{"formula": "amorphous HfO₂ surface bearing 6.7 OH groups per nm²", "case": "reaction O-[C4H12NSi]* + HfI4 → O-HfI3* + [C4H12NSi]I at a full inhibitor layer of bis(dimethylamino)dimethylsilane (bound by SiMe2(NMe2)2 + H* → SiC4H12N* + C2H7N; 1.7 per nm²), cell footprint 1.19 nm², gas pressure set to 10 Pa", "xc": "transition-state theory on r2SCAN+rVV10", "remark": "not checked against measurements; an unconfirmed saddle; one patch of a glass that a learned potential made; with estimated vibrations", "common logarithm of the net per-site reaction rate in s⁻¹ at 150 °C, competition from other reactions ignored": -18.6, "common logarithm of the net per-site reaction rate in s⁻¹ at 250 °C, competition from other reactions ignored": -15.6, "common logarithm of the net per-site reaction rate in s⁻¹ at 350 °C, competition from other reactions ignored": -13.5}
{"formula": "ZnGaInO₄", "sg": "P2/m", "case": "substitutional Co impurity at the Ga site, Ga and Zn ordered in rows, charge +1, spin 3/2, about Cs symmetry, nucleus: O with 1 Co at 1.86 Å, 2 Zn at 2.01 Å and 1 Ga at 2.16 Å, 1.86 Å from the atom with the most spin", "xc": "HSE", "remark": "the ground state is unsure; the sign means little, as η is near 1", "CQ(¹⁷O) [MHz]": -4.59, "nuclear quadrupole coupling asymmetry η": 0.97}
{"formula": "SiCl₄(ads) → SiCl₃(ads) + Cl(ads) on the Mo(111) surface", "xc": "harmonic transition-state theory on optB88-vdW//rev-vdW-DF2", "remark": "the same calculation in rev-vdW-DF2 missed its lab check on barriers; it probably has a faster way to split; no saddle, as the path falls straight to the products; a reactant or product has no intact minimum; further bonds break past the saddle", "log10(k_rev/s⁻¹) at 300 °C, per site at unit coverages": 2.4}
{"formula": "amorphous SiO₂ slab bearing 4.1 OH per square nanometer of surface", "case": "band of the O-H stretch of hydrogen-bonded OH bonded to Si (the higher in wavenumber of 2 such; one mode per cell) at the reacting site before the step O-H* + SiH3(NiPr2) → O-SiH3* + HNiPr2, 1.5 nm² surface cell", "xc": "r2SCAN+rVV10", "remark": "such values missed their lab check in r2SCAN+rVV10; one small patch, and a learned potential made the glass; rough for a hydrogen-bonded group", "anharmonic vibrational frequency in the Morse approximation [cm⁻¹]": 3393}
{"formula": "V_O near the a-HfO₂/a-InGaZnO₄ interface", "case": "a-HfO₂ side, 0.7 Å from interface 2, local coordination 2 Hf + 1 Zn", "xc": "HSE", "remark": "one site in one model", "integrated spin density in charge state +2 [μ_B]": 0.00, "closest Zn···Hf approach across the vacancy at charge state +2 [angstrom]": 3.64}
{"formula": "Al(Me-amd)(CH3)2 adsorbed on Ru(10-15)", "case": "Me-amd: N,N'-dimethylacetamidinate", "xc": "detailed balance with unit sticking on rev-vdW-DF2", "remark": "this method missed its lab check on binding energies; some starts fell apart, so it may be short-lived", "log10 of the desorption rate constant in s⁻¹ at 200 °C": -10.8, "log10 of the desorption rate constant in s⁻¹ at 300 °C": -5.2, "log10 of the desorption rate constant in s⁻¹ at 400 °C": -1.2}
{"formula": "gaseous Sc(MeCp)", "case": "name: (methylcyclopentadienyl)scandium", "xc": "ωB97M-V without VV10//ωB97X-D3(BJ)", "remark": "not checked against measurements", "static isotropic electronic polarizability α_iso [Å³]": 26.1}
{"formula": "solid Ga2(NEt2)2(tBu)Cl3", "case": "molecular crystal, space group P21/c, 4 formula units per primitive cell", "xc": "rev-vdW-DF2", "average gallium–chlorine bond length [angstrom]": 2.200, "average gallium–carbon bond length [angstrom]": 2.004, "average gallium–nitrogen bond length [angstrom]": 2.025, "shortest intermolecular Cl···H distance [angstrom]": 2.77, "closest approach of hydrogen atoms in different molecules [angstrom]": 2.16, "shortest intermolecular Cl···C distance [angstrom]": 3.47}
{"formula": "amorphous Ga₂O₃", "case": "Ga atom (bonded to 5 O; 3.92 Å from the defect) at interstitial H (charge -1; as H on metal; nearest metals Ga at 1.5 Å, Ga at 2.7 Å, Ga at 2.9 Å, Ga at 3.1 Å and Ga at 3.4 Å)", "xc": "r²SCAN", "remark": "not checked against measurements; a learned potential made the glass; usually not the lowest form at this charge; without the cell's charged background, about 0.2 eV higher per unit of positive charge; with the core hole its sign may differ", "Ga 1s binding energy shift in the initial-state approximation, relative to the Ga mean in the pristine film [eV]": -0.09, "initial-state Ga 1s core-level binding energy shift relative to the same atom in the defect-free structure [eV]": 0.05}
{"formula": "clean Cu(111)", "case": "reaction SiH3(NSi2H6) → SiH3* + NSi2H6*, surface cell area 0.88 nm²", "xc": "optB88-vdW//r2SCAN+rVV10", "remark": "r2SCAN+rVV10 missed its lab check on barriers", "activation energy from the adsorbed state [eV]": 0.87, "ΔETS (vs. separated reactants) [eV]": 0.57}
{"formula": "rhombohedral YOF", "case": "substitutional Mg impurity at the Y site", "xc": "r2SCAN with HSE06 band edges", "remark": "the carriers may be the host's own; a charge may not be stable; the host's gap may be too narrow; the carriers probably lie mostly on the host's atoms; this method missed its lab check", "double donor level (+2/+1) above Ev [eV]": 0.75, "double donor level (+2/+1) below Ec [eV]": 5.89}
{"formula": "Pca2₁ Hf₀.₅Zr₀.₅O₂:N (6.25% anion-site substitution, 3.12% of O sites vacant for charge compensation)", "case": "zero stress, one Hf₁₆Zr₁₆O₅₈N₄ special quasirandom structure (SQS)", "xc": "HSE", "remark": "not checked against measurements", "mean optical dielectric constant": 4.73}
{"formula": "InP", "sg": "F4̄3m", "case": "sheared along [112̄] on the (111) plane with hydrostatic pressure held at 8 GPa, remaining stresses relaxed, stress and strain referenced to the hydrostatically compressed crystal", "xc": "r²SCAN", "remark": "on a coarse k-mesh that may miss the band edges", "band gap at the r2SCAN maximum stress [eV]": 0.00}
{"formula": "β-Si3N4(0001) with 6.0 OH and 6.0 NH per nm²", "case": "reaction O-H* + MoCp2H2 → O-MoH2(C5H5)* + CpH (MoCp2H2 = bis(cyclopentadienyl)dihydridomolybdenum), 1.50 nm² cell, gas at 10 Pa", "xc": "transition-state theory on optB88-vdW//r2SCAN+rVV10", "remark": "r2SCAN+rVV10 missed its lab check on sticking probabilities; the slab has a lower form", "common logarithm of the forward reaction rate coefficient (per second, from the adsorbed state) at 250 °C": -1.6}
{"formula": "polar Pca2₁ phase of HfO₂ with 12.5 cat.% Yb and compensating vacancies on 3.12% of O sites", "case": "stress-free cell, one SQS of composition Hf₂₈Yb₄O₆₂, uniform +P to -P reversal, polar ↔ spacer layers", "xc": "DFT-LDA", "remark": "the same calculation in r2SCAN+rVV10 missed its lab check; real films switch at far lower fields", "ideal coercive field from the steepest point of the switching energy profile, forward [MV/cm]": 7.8, "intrinsic switching field from the maximum slope of the energy path, backward [MV/cm]": 3.8}
{"formula": "Si(001)-(2×1) slab with the remaining surface sites passivated by hydrogen", "case": "band of the Ge-Si stretch of SiH3 bonded to Ge (2 modes per cell) at the reacting site after the step Si2H6(g) → SiH3* + SiH3* (at the two atoms of one dimer (bare Ge and bare Ge)), 2.4 nm² surface cell", "xc": "GGA-PBEsol", "remark": "the product may have lower forms", "mean internuclear distance r of the bonds taking part in the stretch [angstrom]": 2.375}
{"formula": "zinc blende Al0.75Sc0.25N with Mg on 12.5% of the cation sites and compensating vacancies on 4.17% of the N sites", "case": "stress-free, one quasi-random Al30Sc12Mg6N46 cell", "xc": "r2SCAN+rVV10", "remark": "not checked against measurements", "cell length a [angstrom]": 4.545}
{"formula": "the reaction cyclo[C(CH2CH3)(SiI)CHCHCHCH]* → cyclo[C(CH2CH3)(Si)CHCHCHCH]* + I* on Ni-terminated δ-Ni2Si(100) (axes b < a < c)", "xc": "r2SCAN+rVV10//rev-vdW-DF2", "remark": "not checked against measurements", "surface reaction energy ΔE, each adsorbate in its own cell [eV]": -1.14}
{"formula": "isolated Co⁰–Cu⁰ atom pair", "case": "energy: CM frame, scattering: classical, potential: repulsive part, state: lowest found", "xc": "scalar-relativistic ωB97M-V", "remark": "not checked against measurements", "σm at 100 eV [Å²]": 3.32, "σm at 300 eV [Å²]": 2.06, "σm at 1000 eV [Å²]": 1.08, "σm at 3000 eV [Å²]": 0.573}
{"formula": "interstitial H in a non-crystalline In-Ga-Zn mixed oxide (In:Ga:Zn = 3:1:2 by moles of metal)", "case": "charge -1, hydroxyl O bonded to In at 2.13 and 2.14 Å and Zn at 2.36 Å, next O at 1.58 Å from H", "xc": "r²SCAN", "remark": "a learned potential made the glass; this method's wavenumbers just missed their lab check", "harmonic wavenumber of the O–H stretching mode [cm⁻¹]": 2950, "oxygen–hydrogen bond length [angstrom]": 1.003, "Bader charge of H [e]": 0.63}
{"formula": "isolated Y⁰–Ru⁰ atom pair", "case": "lowest-energy electronic solution found, vs. two non-interacting atoms", "xc": "scalar-relativistic Hartree-Fock", "remark": "not checked against measurements", "V(r = 1.3 Å) [eV]": 42.48, "V(r = 1.4 Å) [eV]": 25.68, "V(r = 1.5 Å) [eV]": 15.35, "V(r = 1.6 Å) [eV]": 9.040, "V(r = 1.8 Å) [eV]": 3.394, "V(r = 2 Å) [eV]": 1.378}
{"formula": "clean (100)-oriented TiN surface", "case": "reaction TiCl4 → TiCl3* + Cl* at a full inhibitor layer of acetic acid (bound by AcOH → C2H3O2* + ½ H2; 5.6 per nm²), less one molecule per cell,, cell footprint 1.78 nm², gas pressure set to 10 Pa", "xc": "transition-state theory on r2SCAN+rVV10", "remark": "not checked against measurements; from a constrained structure, not a true saddle; the product can fall back, so it assumes a further step that takes 1 s; with estimated vibrations", "common logarithm of the net per-site reaction rate in s⁻¹ at 150 °C, competition from other reactions ignored": -3.6, "common logarithm of the net per-site reaction rate in s⁻¹ at 250 °C, competition from other reactions ignored": -2.8, "common logarithm of the net per-site reaction rate in s⁻¹ at 350 °C, competition from other reactions ignored": -2.2}
{"formula": "2×1-reconstructed Si₀.₅Ge₀.₅(100) surface, one H per dimer atom", "case": "etch step (*Si)2(*SiH)GeH + Cl2(g) → (*Si)2GeHCl + *SiHCl (Cl2 breaking the Ge-Si dimer bond), one Ge at the site coordinated before the step to H at 1.54 Å and Si at 2.40, 2.41 and 2.44 Å, 1.22 nm² simulation cell", "xc": "transition-state theory on RPBE//r2SCAN+rVV10", "remark": "r2SCAN+rVV10 missed its lab check on barriers; a lower path may exist; one random arrangement of the alloy", "log10(rate/s⁻¹) per free site, from the gas at 1 Torr and 25 °C": -5.0, "log10(rate/s⁻¹) per free site, from the gas at 1 Torr and 250 °C": -1.6, "log10(rate/s⁻¹) per free site, from the gas at 1 Torr and 600 °C": 0.4}